DFT results

Crystal	Space group	System	Method	Remark	E_surf [J m-2]
InAs2Te	P4/mmm, No. 123	(310) face	r2SCAN+rVV10	perhaps lowered by a distortion	0.18
pyroxene CaZnGe2O6	-	(22-1) face	r2SCAN meta-GGA	-	0.98
Sm2Ru5Ga9	I4/mmm, No. 139	(103) face	r2SCAN meta-GGA	-	1.55
In32P31S	P-43m, No. 215	(110) face	r2SCAN+rVV10	-	0.82
ZrTiS6	Pm, No. 6	(102) face	r2SCAN+rVV10	-	0.34
Ir2Zn2B	Cmcm, No. 63	(010) face	r2SCAN meta-GGA	-	1.39
BaMg5Cu2	Immm, No. 71	(001) face	r2SCAN meta-GGA	-	0.74
Mg16Ti7GeO32	C2, No. 5	(100) face	r2SCAN meta-GGA	perhaps lowered by a distortion	2.06